formula & space group & case & theory & remark & result \\
\hline
hexagonal MoP & - & +1.6% uniaxial deformation along [0001], cell otherwise fixed & DFT (PBE) & - & electronic density of states near the Fermi level (within about 0.2 eV) 0.408 states/eV per atom; ⟨v$_F$⟩ 6.009 10⁵ m/s; strain energy per atom 5.484 meV per atom; uniaxial stress σ (positive in tension) 7.377 GPa \\
Lu$_2$AlAs$_3$ (lutetium aluminum arsenide) & No. 187 & - & DFT (PBE) & - & electronic density of states near the Fermi level (within about 0.2 eV) 0.180 states/eV per atom \\
CrCoSeTe & No. 156 & - & DFT-LDA & - & electronic density of states near the Fermi level (within about 0.2 eV) 0.970 states/eV per atom; ⟨v$_F$⟩ 2.393 10⁵ m/s; spin polarization near E$_F$ -13.72 %; highest spin magnetic moment among all atomic sites 3.102 μB \\
NiSi (nickel silicide) & No. 194 & initial structure: wurtzite & RPBE & - & electronic density of states near the Fermi level (within about 0.2 eV) 0.560 states/eV per atom; ⟨v$_F$⟩ 6.429 10⁵ m/s; energy per atom referenced to the P213 structure 431.9 meV per atom \\
FeCoPt$_3$Ni$_3$ intermetallic & No. 115 & - & DFT (PBEsol) & - & electronic density of states near the Fermi level (within about 0.2 eV) 1.208 states/eV per atom; spin polarization near E$_F$ -71.41 %; highest spin magnetic moment among all atomic sites 3.035 μB \\
A15 V$_3$Pb & - & - & SCAN & - & electronic density of states near the Fermi level (within about 0.2 eV) 1.129 states/eV per atom \\
WCrN$_2$ (tungsten chromium nitride) & No. 164 & keeping the WMoN$_2$ lattice & DFT (PBEsol) & - & electronic density of states near the Fermi level (within about 0.2 eV) 0.784 states/eV per atom; ⟨v$_F$⟩ 3.277 10⁵ m/s; spin polarization near E$_F$ 39.01 %; highest spin magnetic moment among all atomic sites 1.314 μB \\
L10 PdZn & No. 123 & - & r2SCAN meta-GGA & - & electronic density of states near the Fermi level (within about 0.2 eV) 0.209 states/eV per atom; ⟨v$_F$⟩ 10.69 10⁵ m/s \\
Ba$_2$OsAlO$_6$ (barium osmium aluminum oxide) & No. 225 & - & DFT (PBEsol) & not the ground state & electronic density of states near the Fermi level (within about 0.2 eV) 0.294 states/eV per atom; spin polarization near E$_F$ 17.17 %; VRH shear modulus G 98.09 GPa; Young's modulus (Voigt–Reuss–Hill average) 247.5 GPa; c$_{11}$ 267.8 GPa; c$_{12}$ 126.0 GPa \\
rock-salt ScN & Fm-3m & -2% biaxial strain in the (001) plane & DFT (PBEsol) & - & electronic density of states near the Fermi level (within about 0.2 eV) 0.033 states/eV per atom; strain energy per atom 14.93 meV per atom; mean in-plane normal stress in the tension-positive convention -10.99 GPa \\
Ti$_3$Co$_3$Ge$_2$Si & No. 174 & [11$\bar{2}$0]–[1$\bar{1}$00] shear strain: +3% & DFT (PBE) & - & electronic density of states near the Fermi level (within about 0.2 eV) 0.766 states/eV per atom \\
GaBNP & P3m1 & - & vdW-DF-C09 & - & electronic density of states near the Fermi level (within about 0.2 eV) 0.160 states/eV per atom; ⟨v$_F$⟩ 11.96 10⁵ m/s \\